Computed values

r²SCAN run on trigonal Ag1 Al6 Ni1 Pt2 (P3m1) finished: a-axis lattice constant = 4.195 angstrom, length of lattice vector c = 10.30 angstrom, ρ_calc = 7.602 g/cm^3, average nearest-neighbour interatomic distance = 2.501 angstrom
HSE run on Sc2BiSbO6 (R3) finished: calculated minimum vertical band gap = 4.481 eV